DFT results

elementary step *MoO2F2 + *SiH3 → *MoO2F + *SiH3F on the Mo(110) surface by harmonic transition-state theory on rev-vdW-DF2 (remark: this method missed its lab check on barriers; only an estimate, as no saddle converged) -> lg(kf/s⁻¹) at 200 °C, site-normalised, unit coverages 6.8, lg(kf/s⁻¹) at 300 °C, site-normalised, unit coverages 7.8, lg(kf/s⁻¹) at 400 °C, site-normalised, unit coverages 8.5, log10(k_rev/s⁻¹) at 300 °C, per site at unit coverages 3.7
decomposition of adsorbed CH2CO to adsorbed CH2 and adsorbed CO on the Rh(111) surface by harmonic transition-state theory on RPBE//rev-vdW-DF2 -> log10 of the forward rate coefficient in s⁻¹ at 200 °C 10.4, log10 of the forward rate coefficient in s⁻¹ at 300 °C 11.1, log10 of the forward rate coefficient in s⁻¹ at 400 °C 11.5, log10(k_rev/s⁻¹) at 300 °C, per site at unit coverages 2.3, base-10 logarithm of the reactive sticking coefficient at 300 °C -0.4
decomposition of adsorbed CH3OH to adsorbed CH3 and adsorbed OH on the Ru(10-11) surface by harmonic transition-state theory on optB88-vdW//rev-vdW-DF2 (remark: the same calculation in rev-vdW-DF2 missed its lab check on barriers) -> log10 of the forward rate coefficient in s⁻¹ at 200 °C -0.9, log10 of the forward rate coefficient in s⁻¹ at 300 °C 1.5, log10 of the forward rate coefficient in s⁻¹ at 400 °C 3.2, log10(k_rev/s⁻¹) at 300 °C, per site at unit coverages -9.3, base-10 logarithm of the reactive sticking coefficient at 300 °C -7.4
the reaction cyclo[CH(O)CHCHCHCHCH]* + O* → cyclo[CCHCH(O)CHCHCH]* + OH* on Ir(211) by harmonic transition-state theory on RPBE//rev-vdW-DF2 -> lg(kf/s⁻¹) at 200 °C, site-normalised, unit coverages -5.2, lg(kf/s⁻¹) at 300 °C, site-normalised, unit coverages -2.1, lg(kf/s⁻¹) at 400 °C, site-normalised, unit coverages 0.1, log10(k_rev/s⁻¹) at 300 °C, per site at unit coverages 3.2